an As DB (AsGaIn back-bonded) near Al2O3/In0.5Ga0.5As(001) with As termination (1.4 Å into the In0.5Ga0.5As from interface 2, the lower As-terminated (001) face of In0.5Ga0.5As against Al2O3, total charge -1, reaction: As-H → H in one of that atom's back bonds) was studied in HISS (remark: one path at one site in one model; an end point may not be fully relaxed; not checked against measurements), where its energy of the final state relative to the neutral passivated site alone and an electron at the conduction edge of In0.5Ga0.5As equals 1.16 eV.